First-principles data

Task: estimate the TPSS result for KBiO2 (C2/c).
Answer: calculated smallest direct gap 2.011 eV

Task: estimate the mBEEF result for a 2D sheet of AgInP2Se6 (P-31c) (4L).
Answer: calculated smallest direct gap 1.391 eV

Q: What does HISS give for the (001) KLiCu2Cl4 surface (I222) (8.0 Å slab)?
A: The calculated smallest direct gap is 4.757 eV.

Q: What does DFT-HSE06 give for the (010) K2CuNbSe4 surface (Fddd) (10.0 Å slab)?
A: The calculated smallest direct gap is 2.034 eV.